Simulation summary

We ran GGA-PBEsol on Al4Cu4Mo3V (space group I4mm) (at 16 GPa) (remark: without LO-TO splitting) and found that its maximum zone-center phonon frequency (no LO-TO splitting) is 361 1/cm. We ran r2SCAN+D3(BJ) on AlSI (space group C2/m) (remark: without LO-TO splitting) and found that its maximum zone-center phonon frequency (no LO-TO splitting) is 463 1/cm. We ran SevenNet-0 (machine-learned potential) on corundum-type vanadium sesquioxide (+0.8% uniaxial strain along [0001]) (remark: without LO-TO splitting) and found that its maximum zone-center phonon frequency (no LO-TO splitting) is 605 1/cm. When GaPtCoTi (space group I-4m2) (at 2 GPa) is calculated with r²SCAN (remark: without LO-TO splitting), the maximum zone-center phonon frequency (no LO-TO splitting) is 293 1/cm. We ran GGA-PBEsol on Ni2CuSn (space group I4/mmm) (+1% biaxial strain in the (001) plane) (remark: without LO-TO splitting) and found that its maximum zone-center phonon frequency (no LO-TO splitting) is 246 1/cm. When AlGa2BP4 (space group Amm2) (-1.5% uniaxial strain along [010]) is calculated with GGA-PBEsol (remark: without LO-TO splitting), the maximum zone-center phonon frequency (no LO-TO splitting) is 629 1/cm. We ran PET-OMat-S (machine-learned potential) on NiPtCo2Mo2 (space group P4/mmm) (on the lattice of Fe2Co2PtNi) (remark: without LO-TO splitting) and found that its maximum zone-center phonon frequency (no LO-TO splitting) is 250 1/cm. We ran GGA-PBEsol on LiHfPdIn (space group F-43m) (remark: without LO-TO splitting) and found that its maximum zone-center phonon frequency (no LO-TO splitting) is 385 1/cm. We ran GGA-PBEsol on AgPtIn2 (space group P4/mmm) (remark: without LO-TO splitting) and found that its maximum zone-center phonon frequency (no LO-TO splitting) is 162 1/cm. We ran EAM (force field) on Co5AlTa2 (space group C222) (+2.4% uniaxial strain along [100], other dimensions held) (remark: without LO-TO splitting) and found that its maximum zone-center phonon frequency (no LO-TO splitting) is 329 1/cm. We ran GGA-PBEsol on HfGeO4 (hafnium germanate) (space group I4_1/amd) (remark: without LO-TO splitting) and found that its maximum zone-center phonon frequency (no LO-TO splitting) is 892 1/cm. We ran HSE on CrB-type NbB (space group Cmcm) (-0.8% biaxial strain in the (001) plane) (remark: without LO-TO splitting) and found that its maximum zone-center phonon frequency (no LO-TO splitting) is 594 1/cm. When NaK3N4I2 (space group Cm) is calculated with GGA-PBEsol (remark: without LO-TO splitting), the maximum zone-center phonon frequency (no LO-TO splitting) is 1901 1/cm. We ran r²SCAN on Ga3InSb3As (space group Pmm2) (+1.5% uniaxial strain along [100]) (remark: without LO-TO splitting) and found that its maximum zone-center phonon frequency (no LO-TO splitting) is 234 1/cm. We ran GGA-PBEsol on SnPbAuI7 (space group P1) (remark: without LO-TO splitting) and found that its maximum zone-center phonon frequency (no LO-TO splitting) is 187 1/cm. We ran PET-OMat-S (machine-learned potential) on MnV2 (space group I4/mmm) (remark: without LO-TO splitting) and found that its maximum zone-center phonon frequency (no LO-TO splitting) is 357 1/cm.